Calculated properties

crystal, symmetry, system, method, remark, result, experiment
Ca₂SnSe₃, C2/c, -, r2SCAN, -, formation energy from the elements -1.66 eV per atom, -
BiAlO₃, R3̄, -, HSE06, -, mean atomic volume 16.6 A^3/atom, -
tantalum hemicarbide, P6₃mc, -, r2SCAN, -, crystallographic density D_x 14.92 g cm⁻³; decomposition energy ΔE_d (compound minus competing phases) 80 meV atom⁻¹; cohesive energy per atom 8.46 eV per atom; total density of states (TDOS) at E_F 0.25 per eV per atom, "Ta2C (hexagonal): density = 15 g/cm³ (theoretical (fully dense)), cohesive energy = 8.58 eV per atom (atomization energy from thermochemical data at 298 K)"
Ba₅V₅O₁₄, P3̄m1, -, r2SCAN+U, -, mean atomic volume 14.6 A^3/atom, -
CaAgPO₄, Cmcm, -, r2SCAN, -, net spin moment 0.00 Bohr magnetons per atom, -
palladium disulfide, Pbca, -, r2SCAN+rVV10, -, mean atomic volume 19.0 A^3/atom, -
CaMg₃O₄, Cmmm, -, r2SCAN, -, theoretical energy gap 4.97 eV, -
S₄O₁₁, P2₁, -, r2SCAN+rVV10, -, hole polaron level depth (ε_pol − E_VBM) 2.85 eV; hole self-trapping energy 1.12 eV, -
gallium vanadate, I4̄, -, r2SCAN, -, net spin moment 0.00 Bohr magnetons per atom, -
Ba₃Ni₁₇Ga₁₀, R3̄m, -, r2SCAN, -, formation energy from the elements -0.29 eV per atom, -
Zr₂Ti₂N₃, R3̄m, -, "a learned potential, on a structure that the potential relaxed and DFT didn't", -, "mean atomic volume of the structure optimised with a machine-learned potential and not with DFT 12.21 A^3/atom; formation energy from a machine-learning potential on its own relaxed structure without DFT relaxation -1.597 eV per atom; machine-learned force field energy above the hull of competing phases (MLFF-optimised geometry, not optimised by DFT) 83 meV atom⁻¹", -
ZnBe₃Te₄, I4̄2m, -, r2SCAN+rVV10, -, mean atomic volume 23.8 A^3/atom, -
Y₃Si₂As, Pmmn, -, r2SCAN, -, average surface energy γ_avg of the Wulff particle 0.93 J m⁻²; degree of flatness of the equilibrium particle shape 1.1; degree of elongation of the equilibrium particle shape 1.09; sphericity of the equilibrium crystal shape 0.85; nanoparticle formation energy (size 5 nm) -0.991 eV per atom, -
ordered In₀.₅Al₀.₅Te, C2/c, -, HSE06, -, theoretical energy gap 0.70 eV, -
Ge₂₃MoN₃₂, R3̄m, -, r2SCANh, the magnetic order is undecided, net spin moment 0.04 Bohr magnetons per atom, -
PdBi, P6₃/mmc, (101̄2)-oriented surface, r2SCAN+rVV10, -, surface energy 0.99 J m⁻², -
TlPbRu₂O₇, Imma, neutral missing O atom (VO), r2SCAN, -, change in net spin moment caused by a single vacancy 0.00 μ_B, -
Ir3Ge2, Cmcm, interstitial H, r2SCAN, -, interstitial hydrogen binding energy -0.53 eV; change in cell volume induced by one extra hydrogen atom 3.4 Å³; change in total magnetization of the cell upon insertion of one H atom 0.00 μ_B, -
Ni₂GeAs₂TeO₁₂, P312, -, HSE06, -, net spin moment 0.00 Bohr magnetons per atom, -
orthorhombic lanthanum rhodate, -, -, "the study of doping limits (r2SCAN, against HSE06's band edges)", -, E_pin(p-type) − E_VBM -1.36 eV; n-type doping limit below the CBM 0.45 eV, -
MgHfS₂, P6₃/mmc, -, r2SCAN, -, mean atomic volume 17.3 A^3/atom, -
Rb₂Mg₇Mo₁₂O₃₂, P3̄m1, -, r2SCAN, -, crystallographic density D_x 5.19 g cm⁻³; decomposition energy ΔE_d (compound minus competing phases) 45 meV atom⁻¹; cohesive energy per atom 5.59 eV per atom, -
Bi₁₂RhTa₂TcO₂₈, P1, -, HSE06, -, net spin moment 0.00 Bohr magnetons per atom, -
CaZrSb2, P-3m1, -, r2SCAN, -, G-modulus 34 GPa; Young's modulus (Y) 85 GPa, -